DFT results

Ti12HfIn3 (Imm2)
functional: DFT-PBEsol
density of states within about 0.4 eV of the Fermi energy: 1.222 states/eV per atom